monoclinic Au3 Ba6 Sb1 [P21/m]
functional: r2SCAN meta-GGA
formation energy: -0.8 eV per atom

zinc-blende GaAs [F-43m]
functional: r2SCAN meta-GGA
formation energy: -0.5 eV per atom
measured: formation enthalpy -71 kJ/mol (298 K)

orthorhombic Co2 Er2 Sn1 [Cmmm], (010) facet
functional: r2SCAN meta-GGA
surface energy: 1.3 J/m²

cubic Al2 Cu1 S4 [Fd-3m], (310) facet
functional: r2SCAN meta-GGA
remark: perhaps lowered by a distortion
surface energy: 0.5 J/m²

orthorhombic Ge1 La1 Pd2 [Pnma]
functional: r2SCAN meta-GGA
elongation of the equilibrium shape: 1.04
flatness of the equilibrium shape: 1.11
share of the equilibrium shape on its main form of face: 24 %
mean surface energy of the equilibrium shape: 1.084 J/m²
formation energy of a 5 nm particle: -0.744 eV per atom
sphericity of the equilibrium shape: 0.95

orthorhombic Nb4 Si1 Te4 [Pbam], (210) facet
functional: r2SCAN+rVV10
surface energy: 0.2 J/m²

cubic Fe17 Ni12 [I-43m]
functional: r2SCAN meta-GGA
largest atomic moment: 3.15 μB
magnetisation: 2.02 T
size of the spin polarisation at Fermi level: 63 %
lead of parallel spins over the best other order: 32 meV per magnetic atom

rhombohedral Hf1 N4 Y3 [R-3m], neutral missing nitrogen atom (VN)
functional: r2SCAN meta-GGA
change of the net moment by a vacancy: 0.00 μB